Simulation summary

With HSE, we obtain for a Ru-for-Fe substitution (site 1 of 3) in Fe4OF7 (#44) (1 of 12 replaced) a calculated widest gap near the Fermi level of 0.797 eV, a calculated gap between filled and empty levels of 0.797 eV, a net spin moment of the cell of 7 μB and a largest spin moment on one atom of 3.835 μB.

With PET-OMat-S (machine-learned potential), we obtain for ordered FeGe0.5Si0.5 (#123) a lowest optical phonon at the zone centre (negative if imaginary) of 128.3 cm⁻¹.

With vdW-DF-cx, we obtain for the (110) surface of MoReS2Te2 (Imm2) (10.0 Å film) (remark: doubtful: it includes the strain energy of another functional's geometry) a surface energy of 0.7 J/m2.

With r²SCAN, we obtain for a neutral Zr vacancy defect in Sc2ZrAlC (#123) (30-atom simulation cell) a mean outward shift of the defect site's first shell of neighbours of 0.105 Å.